Calculated properties

crystal	space group	system	theory	result
low quartz (SiO2)	-	silicon–oxygen divacancy, spin-1/2 center with charge -1 and roughly C1 symmetry	PBEsol on HSE06 geometries	spin population summed over all O atoms 0.97 electrons; spin population summed over all Si atoms 0.03 electrons
wurtzite ZnO	P63mc	Sn on Zn's site next to a vacancy of Zn, charge +2, spin 1, about Cs symmetry	DD-PBE0 on HSE06 geometries	spin population summed over all O atoms 1.96 electrons; spin population summed over all Sn atoms 0.00 electrons; spin population summed over all Zn atoms 0.04 electrons